Calculations on the (100) surface of V3W3Mo2 (space group Immm) (6.1 Å film) with HSE06 hybrid DFT yield a calculated energy band gap of 0.00 eV.
With HSE06 hybrid DFT, we obtain for Al1 Fe6 Ga1 Si4 (space group No. 191) a calculated energy band gap of 0.00 eV.
Calculations on a two-dimensional (2D) nanosheet of Co1 Mn1 Te2 (space group No. 115) (number of layers: 1) with r2SCAN+rVV10 yield a calculated energy band gap of 0.00 eV.
With HSE12, we obtain for the (10-10) surface of Cs1 I3 V1 (space group No. 194) (t_film = 20.7 Å) (remark: not the ground state) a calculated energy band gap of 4.21 eV.
Calculations on the (100) surface of Al2 Au1 Ba1 Ge1 (space group No. 107) (t_film = 11.1 Å) with DFT (PBEsol) yield a calculated energy band gap of 0.00 eV.
Calculations on the (100) surface of NaAg2Cl3 (space group I4/mmm) (7.8 Å film) with HSE06 hybrid DFT yield a calculated energy band gap of 3.18 eV.
Calculations on KEuPdO3 (space group C2/m) with HSE06 hybrid DFT yield a calculated energy band gap of 2.04 eV.
With HSE06 hybrid DFT, we obtain for the (10-10) surface of As2 Mn1 Sc6 (space group No. 189) (t_film = 18.7 Å) a calculated energy band gap of 0.00 eV.
With r2SCAN+rVV10, we obtain for the (100) surface of Fe1 Hf4 (space group No. 87) (t_film = 3.8 Å) a calculated energy band gap of 0.00 eV.
With HISS, we obtain for the (101) surface of Cu2 P1 Se4 (space group No. 121) (t_film = 9.7 Å) a calculated energy band gap of 0.00 eV.
Calculations on the (11-20) surface of Cl1 Fr2 H1 (space group No. 166) (t_film = 14.2 Å) with DFT (PBEsol) yield a calculated energy band gap of 2.43 eV.
With DFT-LDA, we obtain for a (001) film of LaIrGe (about 10 Å thick (on the ordered crystal's own axes), with Sc for the outermost La) a calculated energy band gap of 0.00 eV.
Calculations on the (110) surface of Mg3 Ni4 Sc1 (space group No. 123) (t_film = 6.5 Å) with HSE06 hybrid DFT yield a calculated energy band gap of 0.00 eV.
With HSE06 hybrid DFT, we obtain for the (110) surface of O8 Sn3 Sr2 (space group No. 12) (t_film = 16.7 Å) a calculated energy band gap of 3.60 eV.
With HSE06 hybrid DFT, we obtain for the (010) surface of Ca6 F1 O5 (space group No. 12) (t_film = 5.1 Å) a calculated energy band gap of 0.00 eV.
With r2SCAN meta-GGA, we obtain for the (110) surface of Mo3 Ta1 (space group No. 225) (t_film = 6.7 Å) a calculated energy band gap of 0.00 eV.
Calculations on the (110) surface of Ag2 Br4 Pb1 (space group No. 12) (t_film = 8.5 Å) with HSE03 yield a calculated energy band gap of 3.65 eV.
Calculations on Ag2RhI6 (space group R-3) with r2SCAN+SOC yield a calculated energy band gap of 0.00 eV.
With N12-SX, we obtain for the (11-20) surface of Rb4SeTe (space group R-3m) (8.7 Å film) a calculated energy band gap of 2.19 eV.
In the lab, Ru2 Si2 U1 (I4/mmm) shows a band gap of 0 eV (a metal, no gap). With DFT (PBEsol), we obtain for Ru2 Si2 U1 (space group No. 139) (remark: not the ground state) a calculated energy band gap of 0.00 eV.
Experimentally, bulk YSi2 (phase not stated) has a band gap of 0 eV (metallic, no gap). Calculations on the (10-11) surface of YSi2 (space group P6/mmm) (7.8 Å film) with MS-PBEl yield a calculated energy band gap of 0.00 eV.
With HISS+SOC, we obtain for the (10-11) surface of Ca1 Li4 Sb2 (space group No. 166) (t_film = 7.9 Å) a calculated energy band gap of 1.31 eV.
With HSEsol, we obtain for the (001) surface of Br3 Cs1 Zn1 (space group No. 12) (t_film = 5.8 Å) a calculated energy band gap of 5.44 eV.
With DFT-LDA, we obtain for the (010) surface of Ag1 Sb1 Se1 (space group No. 62) (t_film = 10.7 Å) a calculated energy band gap of 0.00 eV.